3C-SiC, Cd_Si center, 1 × 10^20 defects per cm^3, each with charge +1 and 3 unpaired electrons, no phonon scattering by free carriers
functional: HSE06 (partly with r²SCAN force constants) + T-matrix and Boltzmann transport
remark: the same calculation in r2SCAN missed its lab check on dopants that give free carriers; the defect's scattering is probably a little low; leaves out scattering by the defect's spin or reorientation; may not be converged in the phonon mesh; from a small supercell, whose images affect the defect strongly
reduction of the lattice thermal conductivity at 300 K: 64 %
added thermal resistivity at 300 K: 3.2 m K/kW